O on an outer site of S in free-standing monolayer TiS3 | dielectric-dependent range-separated hybrid r²SCAN (remark: an unsure charge correction; such values missed their lab check) | transition level (2-/0) above Ev: 1.68 eV | transition level (2-/0) below Ec: -0.17 eV | (0/-2) charge transition level relative to the vacuum level: -4.35 eV
SiH2Cl2 adsorbed on amorphous Si3N4 with 4.3 NH2 and 4.3 NH per nm², coverage 0.86 per nm², intact | HSE06-D3//r²SCAN+rVV10 (remark: not checked against measurements; one small patch, and a learned potential made the glass; the surface is metastable, as it has a lower form) | ΔE_ads (negative means binding): -1.11 eV
C2H2 on the Al/Ir-terminated (110) surface of IrAl | r²SCAN+rVV10//rev-vdW-DF2 (remark: the same calculation in rev-vdW-DF2 missed its lab check on binding energies) | G_ads (harmonic), 10 Pa, 200 °C: -1.82 eV | G_ads (harmonic), 10 Pa, 300 °C: -1.56 eV | G_ads (harmonic), 10 Pa, 400 °C: -1.30 eV
freestanding GaN thin film with (110) surfaces and 3 cation layers derived from the Fm-3m rocksalt structure, bare | r²SCAN+rVV10 (remark: not checked against measurements) | mean nearest-neighbor cation–anion distance in cation layer 1 from the surface (two-face average): 2.093 Å | mean nearest-neighbor cation–anion distance in cation layer 2 from the surface (two-face average): 2.070 Å
NH3-induced splitting of Ge(SiH3)(OH)2-SiH3 (SiGe model cluster) at its Ge–Si bond under aqueous conditions, 3 further explicit waters, etchant at 1 mol/L, direct path with no adduct | r²SCAN-D4/SMD//B3LYP-D4 (remark: this method missed its lab check; no saddle was found, so a constrained structure stands in for it) | relative Gibbs free energy of TS1 (Ge-N bond making, Ge-Si bond breaking, 25 °C, separated reactants = 0): 137.0 kJ mol⁻¹
gaseous SiMe2(SiMe3), name: dimethyl(trimethylsilyl)silicon | ωB97M-V//ωB97X-D3(BJ) | Si 3p contribution to the hole orbital after ionisation without geometry relaxation: 76 % | H 1s contribution to the hole orbital after ionisation without geometry relaxation: 8 % | Si 3s contribution to the hole orbital after ionisation without geometry relaxation: 7 % | C 2p contribution to the hole orbital after ionisation without geometry relaxation: 6 % | hole-orbital RMS radius (vertical ionisation): 1.9 Å
self-trapped holes (a peroxide at charge +2) in amorphous In-Ga-Zn oxide (In:Ga:Zn = 3:1:1), on atoms within a few Å of an O site at the top of the valence band, originally bonded to Zn at 1.93 Å, In at 2.15 Å, In at 2.22 Å, In at 2.26 Å | HSE06 (remark: a learned potential made the glass; not checked against measurements, and a related check on crystals missed; a single hole may be bound too weakly; one site in one model; includes a lasting rearrangement of the glass) | double donor level (+/2+) below Ec: 0.81 eV | donor level (0/+) below Ec: 1.98 eV | double donor level (+/2+) above Ev: 1.52 eV | donor level (0/+) above Ev: 0.34 eV
zinc-blende BP in F-43m, H on P's site | r²SCAN | number of unpaired spins in charge state +2: 0.0 | number of unpaired spins in charge state +1: 1 | number of unpaired spins in charge state 0: 0.0 | number of unpaired spins in charge state -1: 1 | H local moment for q = +1 (PAW sphere): 0.02 μB | H local moment for q = -1 (PAW sphere): 0.00 μB
reaction cyclo[CH(SiH2)CHCHCHCH]* → cyclo[CH(SiH)CHCHCHCH]* + H* on Si-terminated C49-TiSi2(021) (axes a < c < b) | rev-vdW-DF2 (remark: not checked against measurements) | ΔEr (each adsorbed species calculated separately): -0.43 eV
silicon adatom on a (101)-oriented, Si-terminated surface of MnP-structure NiSi, top atoms shifted to the lowest form found in the cut's own cell | PBEsol (remark: the same calculation in r2SCAN missed its lab check on pure metals' adatoms; this form of the face wouldn't be stable in equilibrium) | migration energy along [010]: 0.01 eV
CH3C(CH3)NH adsorbed on the Si-terminated TaSi2(10-12) surface | detailed balance with unit sticking on rev-vdW-DF2 (remark: this method missed its lab check on binding energies) | log10(k_des/s⁻¹) at 200 °C: 0.8 | log10(k_des/s⁻¹) at 300 °C: 3.9 | log10(k_des/s⁻¹) at 400 °C: 6.1
amorphous HfO2 on amorphous InGaZn4O7, O atom (bonded to 1 H at 0.97 Å, 2 Zn at 2.10 to 2.12 Å and 1 Hf at 2.25 Å; bonded to the added H; 1.3 Å into the amorphous InGaZn4O7 from the interface) at an O vacancy with added 2 H (charge +4; 1.2 Å into the amorphous InGaZn4O7 from the interface) in a stack | PBEsol ΔSCF on HSE06 geometries (remark: atoms' shifts narrowly missed their lab check; one small model of the interface; includes a wider rearrangement of the stack; the passivant doesn't stay bonded at the defect) | EB − ⟨EB⟩ for O 1s (average taken inside the amorphous InGaZn4O7 without the defect): 2.49 eV | O 1s ΔBE (initial-state part, ref. mean BE inside a-InGaZn4O7 without the defect): 1.73 eV | final-state contribution to the O 1s core-level shift relative to the mean line inside defect-free amorphous InGaZn4O7: 0.76 eV